compound & system & functional & remark & adsorption energy before reaction (negative if bound) [eV] & reaction energy (from the separated reactants to the separated products) [eV] & reaction energy (from the separated reactants to the adsorbed products, before desorption) [eV] & desorption energy of the gaseous product [eV] \\
\hline
α-cristobalite SiO2(101) with 4.9 single silanols per nm² & etch step (*O)Si(CH3)3 + HCl(g) → *OH + SiCl(CH3)3(g) (HCl breaking the last Si-O back bond), 1.63 nm² cell & HSE06-D3(BJ)//r2SCAN+rVV10 with a CCSD(T) cluster correction & not checked against measurements & -0.17 & 0.41 & -0.13 & 0.54 \\
Si(111) with every top Si atom bearing a single H & etch step (*Si)SiH3 + HF(g) → *SiH + SiH3F(g) (HF breaking the last Si-Si back bond), 1.15 nm^2 surface supercell & RPBE//r2SCAN+rVV10 & not checked against measurements & 0.02 & -1.02 & -0.94 & -0.08 \\